DFT results

- Ra3RhO6 [C2/m]: DFT (r2SCAN) nearest neighbours (Rh–O) 1.93 Å, nearest neighbours (Ra–O) 2.62 Å
- tetragonal Ca2Zn5Si3 [P4mm, tetragonal]: DFT (r2SCAN) nearest neighbours (Si–Si) 2.35 Å, nearest neighbours (Zn–Si) 2.40 Å, nearest neighbours (Ca–Si) 3.13 Å
- orthorhombic Ba2CrHO3 [Immm, orthorhombic]: DFT (r2SCAN) nearest neighbours (Cr–H) 1.90 Å, nearest neighbours (Cr–O) 1.99 Å, nearest neighbours (Ba–O) 2.74 Å
- monoclinic Tl4TiSe4 [P21/c, monoclinic]: r2SCAN+rVV10 nearest neighbours (Ti–Se) 2.38 Å, nearest neighbours (Tl–Se) 3.04 Å
- NpO2(CO3) [Imm2]: r2SCAN+rVV10 nearest neighbours (C–O) 1.27 Å, nearest neighbours (Np–O) 1.74 Å
- FeRh6Ga5 [Cmmm]: DFT (r2SCAN) nearest neighbours (Rh–Ga) 2.57 Å, nearest neighbours (Fe–Rh) 2.60 Å
- orthorhombic ScAgInSn [Pmmm, orthorhombic]: DFT (r2SCAN) nearest neighbours (Ag–In) 3.03 Å, nearest neighbours (Sc–Sn) 3.03 Å
- Cs6AuH3Br2 [C2/m]: r2SCAN+rVV10 nearest neighbours (Cs–H) 3.21 Å, nearest neighbours (Cs–Au) 3.55 Å, nearest neighbours (Cs–Br) 3.55 Å
- monoclinic La4NBr5 [C2/m, monoclinic]: r2SCAN+rVV10 nearest neighbours (La–N) 2.50 Å, nearest neighbours (La–Br) 3.02 Å
- tetragonal TaRuPd2 [P4/mmm, tetragonal]: DFT (r2SCAN) nearest neighbours (Pd–Pd) 2.71 Å, nearest neighbours (Ta–Ru) 2.71 Å
- TiPd3Zn [C2/c]: DFT (r2SCAN) nearest neighbours (Pd–Zn) 2.62 Å, nearest neighbours (Ti–Pd) 2.62 Å
- tetragonal CrCo4Ga3 [P4/mmm, tetragonal]: DFT (r2SCAN) nearest neighbours (Co–Ga) 2.46 Å, nearest neighbours (Cr–Co) 2.46 Å
- YAg3Sc2S6 [C2/m]: DFT (r2SCAN) nearest neighbours (Ag–S) 2.42 Å, nearest neighbours (Sc–S) 2.56 Å, nearest neighbours (Y–S) 2.73 Å
- Hf6MnAs2 [P-62m]: DFT (r2SCAN) nearest neighbours (Hf–Mn) 2.58 Å, nearest neighbours (Hf–As) 2.83 Å
- tetragonal Ca2Mn2As2N [I4/mmm, tetragonal]: DFT (r2SCAN) nearest neighbours (Mn–N) 2.06 Å, nearest neighbours (Ca–N) 2.46 Å, nearest neighbours (Mn–As) 2.82 Å
- triclinic C5H3Cl2NS5 [P-1, triclinic]: r2SCAN+rVV10 nearest neighbours (C–H) 1.09 Å, nearest neighbours (C–N) 1.37 Å, nearest neighbours (C–C) 1.38 Å, nearest neighbours (C–Cl) 1.69 Å, nearest neighbours (C–S) 1.73 Å, nearest neighbours (S–S) 2.05 Å
- Sc3MnGa3Si2 [P-62m]: DFT (r2SCAN) nearest neighbours (Ga–Si) 2.55 Å, nearest neighbours (Mn–Ga) 2.58 Å, nearest neighbours (Sc–Mn) 2.78 Å
- LuCu2 [Imma]: DFT (r2SCAN) nearest neighbours (Cu–Cu) 2.44 Å, nearest neighbours (Lu–Cu) 2.87 Å
- Y3Mg3RhZn2 [P-62m]: DFT (r2SCAN) nearest neighbours (Mg–Rh) 2.75 Å, nearest neighbours (Mg–Zn) 2.87 Å, nearest neighbours (Y–Rh) 2.96 Å
- monoclinic Ra2AlH7 [C2/c, monoclinic]: DFT (r2SCAN) nearest neighbours (Al–H) 1.74 Å, nearest neighbours (Ra–H) 2.67 Å
- triclinic MnFe3Cr2(PO4)6 [P1, triclinic]: r2SCAN+U nearest neighbours (P–O) 1.49 Å, nearest neighbours (Mn–O) 1.88 Å, nearest neighbours (Fe–O) 1.89 Å, nearest neighbours (Cr–O) 1.99 Å
- orthorhombic WAl2 [Cmcm, orthorhombic]: DFT (r2SCAN) nearest neighbours (Al–Al) 2.61 Å, nearest neighbours (W–Al) 2.63 Å
- HfMn10Si2 [Cmcm]: DFT (r2SCAN) nearest neighbours (Mn–Si) 2.41 Å, nearest neighbours (Mn–Mn) 2.50 Å, nearest neighbours (Hf–Mn) 2.95 Å
- tetragonal MgSnSi4O10 [P4/ncc, tetragonal]: DFT (r2SCAN) nearest neighbours (Si–O) 1.61 Å, nearest neighbours (Mg–O) 2.06 Å, nearest neighbours (Sn–O) 2.34 Å